Calculated properties

Crystal & Symmetry & Functional & Result \\
\hline
zirconium monotelluride & Fm$\bar{3}$m, no. 225 & RPA@r²SCAN & energy of formation -0.65 eV/atom \\
C5 Ti3 W1 Zr1 & R3m, no. 160 & mBEEF & density of states within about 0.2 eV of the Fermi level 0.221 states/eV per atom \\